At the RPBE level, the Cu adatom on pseudomorphic 2 ML Rh/Ir(111) (remark: not checked against measurements; the added element's arrangement is assumed) shows a hopping diffusion barrier in the easiest direction of 0.101 eV.

At the r2SCAN ΔSCF level, a Zn atom (with a share of the trapped electrons; neighbours O at 1.98, 1.99 and 2.17 Å; nearest metal In at 2.57 Å; 1.68 Å from the defect) at an O vacancy (charge 0; the missing O was bonded to 3 In and 1 Zn; nearest metals In at 1.7 Å, Zn at 1.7 Å, In at 2.3 Å, In at 2.6 Å and Ga at 3.6 Å) in amorphous form of InGaZnO$_4$ (remark: not checked against measurements; a learned potential made the glass) shows a core-level Zn 2p binding-energy shift (relative to its element's mean in the defect-free film) of 0.51 eV.

According to rev-vdW-DF2, the O adatom on Al(111) (2.0 × 10¹⁴ O atoms/cm², lowest-energy position) has a height of O above the clean surface's top atoms of 0.78 Å, a distance from O to the nearest Al of 1.86 Å and a Bader charge of O of -1.75 e.

At the RPBE//rev-vdW-DF2 level, the reaction Mo(CH2CHCH2)Cp(CO)2* + O* → MoCp(CO)2* + CH2CH(CH2)O* on Mo(321) (remark: the barrier may be far too high, as the path may not begin at the reactant's lowest pose; only an estimate, as no saddle converged) shows an activation barrier from the separately adsorbed reactants of 2.50 eV.

According to PBE0-D3(BJ)//ωB97X-D3(BJ), gas-phase Co(NO)(PH3)⁺ production via e⁻ + Co(CO)(NO)(PH3) → Co(NO)(PH3)⁺ + CO + 2e⁻ (remark: not checked against measurements; a ground state's spin is unsure) has a thermochemical threshold energy at 0 K of 8.04 eV.

At the B2GP-PLYP-D3(BJ)//ωB97X-D3(BJ) level, gaseous TeCl3 (name: tellurium trichloride) (remark: not checked against measurements) shows a vertical ionization energy of 9.21 eV, an adiabatic ionization energy of 7.79 eV, a vertical electron affinity of 2.96 eV and an anion vertical detachment energy of 3.88 eV.

According to HSE06 on r2SCAN geometries, a Zn atom (bonded to 3 O; to 4 O without the defect; 2.52 Å from the defect) at an O vacancy holding one H (charge +1; as H on metal; the missing O was bonded to 1 In and 3 Zn; nearest metals Zn at 1.9 Å, Zn at 1.9 Å, Zn at 2.5 Å, In at 2.7 Å and In at 3.3 Å) in a-InZnO (In:Zn = 1:3) (remark: such values missed their lab check; a learned potential made the glass; the structure isn't a minimum in HSE06) has a quadrupole coupling C_Q of ⁶⁷Zn of 52.5 MHz.

At the optB88-vdW//rev-vdW-DF2 level, the surface reaction SiCl$_4$_ads → SiCl$_3$_ads + Cl_ads on tetragonal MoSi$_2$(110) terminated by both Mo and Si atoms (remark: the same calculation in rev-vdW-DF2 missed its lab check; the barrier may be too low, as DFT didn't follow the whole path) shows an activation barrier from the adsorbed reactant of 0.28 eV and an energy of the transition state relative to the gas-phase reactant of -1.57 eV.